Simulation summary

Calculations on an N-Si2Ga dangling bond near the polar GaN/Si₃N₄ interfaces (1.1 Å into the amorphous Si3N4 from interface 1, the Ga face, (0001), of GaN against Si3N4, total charge 0, reaction: N• + H2 → N-H + H) with r2SCAN+rVV10 (remark: one path at one site in one model; the released atom ends up bonded, not free; the products have a lower arrangement; not checked against measurements) yield a reverse barrier of 1.09 eV and a reaction energy (final less initial state) of -0.90 eV.
Calculations on Si dangling bond back-bonded to two Si and one O near the interface of the HfO₂/SiO₂/Si(001) stack (0.6 Å into the Si from interface 1, the upper (001) face of Si against SiO2, total charge 0, reaction: Si-H → H in one of that atom's back bonds) with HISS (remark: one path at one site in one model; the end is hardly a minimum; the same calculation in HSE06 missed its lab check) yield a reverse barrier of 0.03 eV and a reaction energy (final less initial state) of 2.37 eV.
With rev-vdW-DF2//r2SCAN+rVV10, we obtain for the etch step *HfBr3 + HBr(g) → *HfBr3-Br + H (on 1 O) (HBr splitting its H-Br bond; once the site has reacted with 3 HBr) on pristine amorphous HfO₂ surface (lateral cell area of 1.19 nm²) (remark: not checked against measurements; a higher saddle may lie on the way; a lower path may exist; a surface atom is also pulled from its site; one patch of a glass that a learned potential made; other bonds change too; the product isn't quite the equation's; the saddle covers only a later part of the step; the saddle covers only part of the step; the saddle may be that of another motion) a reverse barrier of 0.71 eV.
Calculations on the reaction AsH* → As* + H* (decomposition of an adsorbed fragment; the group's H moves to a surface Si atom that is two bonds from its site) bridging the two atoms of one dimer (Si and Si) on otherwise clean Si(001)-2×1 (2.36 nm² cell) with r2SCAN+rVV10 (remark: this method missed its lab check on barriers; a spin crossing wasn't calculated; its electronic state is in doubt; the path was followed in a higher electronic state) yield a reverse barrier of 1.03 eV.
Calculations on the etch step *Ga + *OH + HCl(g) → *Ga-Cl + H2O(g) (HCl turning OH into H2O) on GaN(10-10), with one OH on each top Ga and one H on each top N (0.99 nm² cell) with r2SCAN+rVV10 (remark: not checked against measurements; a higher saddle may lie on the way; the saddle covers only a later part of the step; the saddle covers only part of the step) yield a reverse barrier (from the adsorbed products) of 0.49 eV.
With ωB97M-V//r2SCAN+rVV10, we obtain for the ligand transfer F* + Sn(acac)2 → acac* + SnF(acac), which hands acac to a top Al atom (originally bonded to 5 F) on α-AlF₃(011̄2), five-coordinated site (lateral cell area of 1.92 nm²) (remark: r2SCAN+rVV10 missed its lab check on barriers; a higher saddle may lie on the way; a lower path may exist; the saddle covers only a later part of the step; the saddle covers only part of the step; the saddle may be that of another motion) a reverse barrier (from the adsorbed products) of 0.70 eV.
With ωB97M-V//r2SCAN+rVV10, we obtain for the reaction O-Zr(NMe2)3* + NH3 → O-Zr(NH2)(NMe2)2* + HNMe2 (co-reactant's ligand exchange; following O-H* + Zr(NMe2)4 → O-Zr(NMe2)3* + HNMe2; the grafted Zr is bonded to one O and one OH of the surface) on α-cristobalite SiO₂(101) with single silanols (one OH per surface Si) at 4.9 per nm² (1.63 nm² slab cell) (remark: r2SCAN+rVV10 missed its lab check on barriers; a barrierless path may exist; a lower path may exist; other bonds change too) a reverse barrier (from the adsorbed products) of 2.44 eV.
Calculations on an O vacancy in the interface region of SiO₂ on Si(001), model 2 (1.4 Å into the amorphous SiO2 from interface 1, total charge 0, reaction: Si-Si + H2O → Si-OH + H-Si) with r2SCAN+rVV10 (remark: one path at one site in one model; not checked against measurements) yield a reverse barrier of 2.26 eV.
Calculations on the etch step *Zn + *SH + HBr(g) → *Zn-Br + H2S(g) (HBr turning SH into H2S) on zinc-blende ZnS(110), with one H2S for each top Zn, a third of them split into SH and H (lateral cell area of 1.22 nm²) with rev-vdW-DF2//r2SCAN+rVV10 (remark: not checked against measurements; a barrierless path may exist; the product is barely a minimum; the reference surface relaxed to a lower form; the saddle covers only part of the step) yield a reverse barrier (from the adsorbed products) of 0.00 eV.
With r²SCAN, we obtain for O vacancy near the amorphous Al₂O₃/amorphous InGaZnO₄ interface (5.1 Å into the amorphous Al2O3 from interface 2, total charge +2, reaction: H in the O vacancy + H on a nearby anion → the vacancy + H2) (remark: one path at one site in one model; the products have a lower arrangement; not checked against measurements) a reverse barrier of 0.10 eV and a reaction energy (final less initial state) of 0.88 eV.
Calculations on a Si dangling bond bonded to three C atoms near the interface between nitrided SiO₂ and the polar faces of 4H-SiC (0.7 Å into the 4H-SiC from interface 1, the Si face, (0001), of 4H-SiC against nitrided SiO2, total charge +1, reaction: Si-H → bare Si + H in a nearby bond) with r²SCAN (remark: one path at one site in one model; the same calculation in HSE06 missed its lab check) yield a reverse barrier of 0.11 eV.
Calculations on a regular Si-O bond near the interface of SiO2 on Si0.5Ge0.5(001) strained to Si (0.6 Å into the Si0.5Ge0.5 from interface 1, total charge 0, reaction: Si-O + H2 → Si-H + H-O) with HISS (remark: one path at one site in one model; not checked against measurements) yield a reverse barrier of 0.86 eV.